When Pt2GeSi [#31] (under biaxial strain of -1.5% in the (001) plane) is calculated with PBEsol, the near-Fermi-level density of states (DOS, window half-width ≈ 0.2 eV) is 0.241 states/eV per atom.

When platinum palladium silicide (PtPdSi2) [#26] (shear strain of +1.5% between the [010] and [100] directions) is calculated with PBE, the near-Fermi-level density of states (DOS, window half-width ≈ 0.2 eV) is 0.256 states/eV per atom, the strain energy is 0.790 meV/atom and the τ_shear is 1.126 GPa.

We ran PBEsol on Nb2CrSi6 [C222] and found that its near-Fermi-level density of states (DOS, window half-width ≈ 0.2 eV) is 0.417 states/eV per atom.

When intermetallic MnCoPtNi5 [#47] is calculated with PBE, the near-Fermi-level density of states (DOS, window half-width ≈ 0.2 eV) is 1.249 states/eV per atom, the spin polarization ratio near the Fermi energy is -49.38 % and the maximum spin magnetic moment on a single atom is 3.358 μB.

We ran PBE on intermetallic Co3PdPt3 [#146] (lattice parameters set to Co3PdNi3 values) and found that its near-Fermi-level density of states (DOS, window half-width ≈ 0.2 eV) is 1.021 states/eV per atom, its spin polarization ratio near the Fermi energy is -15.44 % and its maximum spin magnetic moment on a single atom is 1.573 μB.

When WPtS2Se2 [#164] is calculated with PBE (remark: doubtful), the near-Fermi-level density of states (DOS, window half-width ≈ 0.2 eV) is 0.194 states/eV per atom.

When Pt4Ni2Ge2Si [Amm2] (-3% biaxial strain in the (001) plane, other dimensions held) is calculated with PBEsol, the near-Fermi-level density of states (DOS, window half-width ≈ 0.2 eV) is 0.218 states/eV per atom, the strain energy is 38.23 meV/atom and the mean biaxial stress (tension positive) is -15.73 GPa.

We ran PBEsol on CdTiH3F3 [#47] and found that its near-Fermi-level density of states (DOS, window half-width ≈ 0.2 eV) is 0.125 states/eV per atom, its spin polarization ratio near the Fermi energy is 61.25 % and its maximum spin magnetic moment on a single atom is 0.325 μB.

We ran PBEsol on siderite (FeCO3) (FM state) and found that its near-Fermi-level density of states (DOS, window half-width ≈ 0.2 eV) is 0.900 states/eV per atom, its spin polarization ratio near the Fermi energy is -100 % and its maximum spin magnetic moment on a single atom is 3.587 μB. In the lab, FeCO3 (calcite type, R-3c) shows an ordered moment of 5 μB (for Fe, neutron diffraction).

When AuTlAsCl [#156] (1 GPa) is calculated with rev-vdW-DF2, the near-Fermi-level density of states (DOS, window half-width ≈ 0.2 eV) is 0.606 states/eV per atom.

We ran PBEsol on Fe5PtNi4 [P4/mmm] (+1.8% shear strain between [100] and [001]) and found that its near-Fermi-level density of states (DOS, window half-width ≈ 0.2 eV) is 0.653 states/eV per atom, its spin polarization ratio near the Fermi energy is -44.32 %, its maximum spin magnetic moment on a single atom is 2.636 μB, its strain energy is 1.614 meV/atom and its τ_shear is 2.525 GPa.

We ran BLYP on lithium manganese oxide (Li2MnO2) [#71] (remark: not the ground state) and found that its near-Fermi-level density of states (DOS, window half-width ≈ 0.2 eV) is 0.248 states/eV per atom, its spin polarization ratio near the Fermi energy is -100 % and its maximum spin magnetic moment on a single atom is 2.803 μB.

When gold copper indium antimonide (Au2Cu2InSb) [#107] is calculated with PBE, the near-Fermi-level density of states (DOS, window half-width ≈ 0.2 eV) is 0.302 states/eV per atom.

We ran PW91 on titanium silicide (TiSi) [#65] (shear strain of +1.12% between the [010] and [001] directions) and found that its near-Fermi-level density of states (DOS, window half-width ≈ 0.2 eV) is 0.594 states/eV per atom, its average electron speed at the Fermi level is 4.256 10⁵ m/s, its strain energy is -0.064 meV/atom and its τ_shear is -0.085 GPa.

When intermetallic Au7Zn [#10] (uniaxially strained by -0.75% along [010]) is calculated with PBEsol, the near-Fermi-level density of states (DOS, window half-width ≈ 0.2 eV) is 0.293 states/eV per atom, the strain energy is 0.352 meV/atom and the uniaxial normal stress (compression negative) is -0.746 GPa.

When intermetallic YPdAl [#189] (lattice parameters set to YCuAl values) is calculated with LAK, the near-Fermi-level density of states (DOS, window half-width ≈ 0.2 eV) is 0.637 states/eV per atom.

When intermetallic Co2PdNi2 [#166] is calculated with r2SCAN, the near-Fermi-level density of states (DOS, window half-width ≈ 0.2 eV) is 1.094 states/eV per atom, the spin polarization ratio near the Fermi energy is -74.42 % and the maximum spin magnetic moment on a single atom is 2.011 μB.

We ran PBEsol on rock-salt YSb and found that its near-Fermi-level density of states (DOS, window half-width ≈ 0.2 eV) is 0.147 states/eV per atom.

When Ni4GeSi3 [R3] (-0.5% biaxial strain in the (0001) plane) is calculated with PBEsol, the near-Fermi-level density of states (DOS, window half-width ≈ 0.2 eV) is 0.338 states/eV per atom, the strain energy is 0.489 meV/atom and the mean biaxial stress (tension positive) is -1.343 GPa.

We ran vdW-DF-C09 on CuBiS2 [Amm2] and found that its near-Fermi-level density of states (DOS, window half-width ≈ 0.2 eV) is 0.248 states/eV per atom and its average electron speed at the Fermi level is 4.235 10⁵ m/s.

When hafnium tungsten oxide (HfWO4) [#65] (under biaxial strain of -0.5% in the (001) plane) is calculated with r2SCAN, the near-Fermi-level density of states (DOS, window half-width ≈ 0.2 eV) is 0.734 states/eV per atom, the strain energy is 0.611 meV/atom and the mean biaxial stress (tension positive) is -1.510 GPa.

We ran PBEsol on PdCdIn8 [C222] and found that its near-Fermi-level density of states (DOS, window half-width ≈ 0.2 eV) is 0.443 states/eV per atom.

When tin silicide (SnSi4) [#160] (lattice parameters set to GeSi4 values) is calculated with PBE, the near-Fermi-level density of states (DOS, window half-width ≈ 0.2 eV) is 0.096 states/eV per atom.

When intermetallic Au3NiSn4 [#164] is calculated with PBE, the near-Fermi-level density of states (DOS, window half-width ≈ 0.2 eV) is 0.349 states/eV per atom.